Within PET-OMat-S (machine-learned potential), trigonal SnSi4C5 (P3m1) is found to have a C44 of 133.8 GPa.
hexagonal In2Bi (P6/mmm) was studied in PET-OMat-S (machine-learned potential), where its formation energy from the elements equals 0.05 eV atom⁻¹.
2H-WSe2 (P63/mmc) (-1.6% uniaxial strain along [1-100]) was studied in vdW-DF-cx, where its E_strained − E_unstrained equals 3.094 meV/atom and its tension-positive uniaxial stress equals -3.138 GPa.
orthorhombic Ir5Co3Al8 (Amm2) (+2% biaxial strain in the (100) plane, other dimensions held) was studied in LDA, where its average nearest-neighbor distance ⟨d_NN⟩ equals 2.532 angstrom, its shortest Co nearest-neighbour distance equals 2.474 angstrom and its distance from cobalt to the furthest atom in its first coordination sphere equals 3.003 angstrom.
Sc3FeBC3 (Cm) was studied in LDA, where its net magnetization equals 0.12 Bohr magnetons per atom.
Within PBEsol0, orthorhombic K2CuAs (Cmcm) is found to have a calculated min. direct gap of 2.487 eV.
Within HSE06@PBE, orthorhombic SnSi2Ge3 (Imm2) (+1% uniaxial strain along [001], other dimensions held) is found to have a calculated min. direct gap of 1.176 eV.
Within GGA-PBE, orthorhombic LiPdSi2 (Cmcm) is found to have a volume per atom of 16.2 A^3/atom.
trigonal AuIn2 (P-3m1) was studied in LDA, where its lowest Γ-point phonon frequency excluding acoustic modes (imaginary reported as negative) equals 69.84 cm⁻¹.
Within GGA-PBEsol, trigonal Mg4Se3Te (P3m1) (+1.6% uniaxial strain along [1-100], other dimensions held) (remark: without LO-TO splitting) is found to have a top zone-centre optical mode of 310 cm⁻¹.
cubic LaB6 (lanthanum hexaboride) (Pm-3m) was studied in SCAN, where its average DOS within approximately ±0.2 eV of the Fermi level equals 0.128 states/eV per atom.
orthorhombic ZrTiO4 (zirconium titanate) (Cmmm) (-2.4% biaxial strain in the (100) plane, other dimensions held) was studied in GGA-PBE, where its average nearest-neighbor distance ⟨d_NN⟩ equals 1.981 angstrom, its shortest O nearest-neighbour distance equals 1.962 angstrom and its distance from oxygen to the furthest atom in its first coordination sphere equals 2.072 angstrom.
Within r²SCAN, CuAu-ordered InGaSb2 (P-4m2) is found to have a volume per atom of 32.0 A^3/atom.
orthorhombic W2MoO9 (Cmmm) (-0.75% uniaxial strain along [010]) was studied in vdW-DF2 (remark: doubtful: the gap is so narrow that the bands may be inverted), where its reciprocal of the direction-averaged inverse hole effective mass equals 1.932 m_0.
tetragonal FePt4Ni3 (P4mm) was studied in EAM (force field), where its bulk modulus B equals 215 GPa.
La4CuInO8 (C2/m) was studied in GGA-PBEsol, where its volume per atom equals 14.7 A^3/atom.
Within r²SCAN, orthorhombic MnFe2Ni (Pmmm) (remark: doubtful: it includes the strain energy of another functional's geometry) is found to have a formation energy from the elements of 0.10 eV atom⁻¹.
Within PET-OMat-S (machine-learned potential), trigonal ZnCdHgSe3 (P3m1) is found to have a formation energy from the elements of -0.48 eV atom⁻¹.
orthorhombic CoRh2Ni3Al6 (Pmm2) was studied in GGA-PBEsol, where its average DOS within approximately ±0.4 eV of the Fermi level equals 0.496 states/eV per atom, its spin polarisation near the Fermi level equals -0.90 % and its max. atomic spin moment m_s equals 0.353 μB.
Within revTPSS, monoclinic Mg3Al2N4 (C2/c) is found to have a calculated band gap of 2.67 eV.
orthorhombic AuO2 (gold dioxide) (Cmcm) (+1.6% uniaxial strain along [100]) was studied in PBE+D4, where its calculated band gap equals 0.00 eV.
Within GGA-PBEsol, a sheet of TiGePTe2 (-1% biaxial strain in its plane) is found to have an average nearest-neighbor distance ⟨d_NN⟩ of 2.639 angstrom, a thickness between the outermost atoms of 6.885 angstrom, a shortest Ge nearest-neighbour distance of 2.641 angstrom and a distance from germanium to the furthest atom in its first coordination sphere of 2.822 angstrom.
Within WC, tetragonal W2MoGe3Si3 (I4mm) (-1% biaxial strain in the (001) plane) is found to have a calculated band gap of 0.00 eV.
tetragonal Ag6PbO5 (I4mm) was studied in r²SCAN (remark: doubtful: it relaxed to a cell whose proportions differ from the given one's by over 8%), where its average DOS within approximately ±0.4 eV of the Fermi level equals 0.166 states/eV per atom.
Within LDA, trigonal Zn2SeTe (P3m1) is found to have a reciprocal of the direction-averaged inverse hole effective mass of 0.207 m_0.
orthorhombic PtGe2 (platinum digermanide) (Pnnm) (+3% shear strain between [010] and [100]) was studied in GGA-PBE, where its average DOS within approximately ±0.2 eV of the Fermi level equals 0.368 states/eV per atom, its E_strained − E_unstrained equals 3.953 meV/atom and its shearing stress (τ) equals 2.265 GPa.
Ba2SnTiO6 (Amm2) was studied in LDA, where its calculated band gap equals 2.06 eV.
trigonal WSeTe (P3m1) was studied in optB88-vdW, where its Fermi velocity averaged over the Fermi surface equals 3.192 10⁵ m/s.
Within MACE-MPA-0 (machine-learned potential), MoSnS4 (Cmmm) (remark: without LO-TO splitting) is found to have a top zone-centre optical mode of 331 cm⁻¹.
trigonal GeSiCSn (P3m1) (+3.6% uniaxial strain along [0001]) was studied in GGA-PBEsol, where its average DOS within approximately ±0.2 eV of the Fermi level equals 0.116 states/eV per atom, its E_strained − E_unstrained equals 15.90 meV/atom and its tension-positive uniaxial stress equals 7.408 GPa.
Within optB88-vdW, hexagonal LiNbO2 (lithium niobite) (P6_3/mmc) (+2% biaxial strain in the (11-20) plane) is found to have a reciprocal of the direction-averaged inverse hole effective mass of 0.690 m_0.
Within rigid-ion Morse (force field), tetragonal Sr2ZrSnO6 (P4/m) (-1% biaxial strain in the (110) plane) is found to have a volume per atom of 13.6 A^3/atom.